Crystal & System & Method & Remark & Core-level Rh 3d5/2 binding energy (from the Fermi level, calibrated to one measured line) [eV] & Core-level Rh 3d5/2 binding-energy shift (relative to the substrate's own line) [eV] & Initial-state part of the Rh 3d5/2 shift (relative to the substrate's own line) [eV] & Final-state (screening) part of the Rh 3d5/2 shift (relative to the substrate's own line) [eV] \\
\hline
pristine Rh(111) & surface Rh atom (bonded to 9 Rh, and to In of the adsorbate; level with the adsorbate-free surface's top heavy atom; one of 3 alike) beside the adsorbed product of the step InMe3 → InMe2* + Me*, adsorption density 1.01 nm⁻² & r²SCAN ΔSCF on r²SCAN+rVV10 geometries & its lab check passed, but had no case like this; the product may have lower forms & 306.80 & -0.42 & -0.51 & 0.09 \\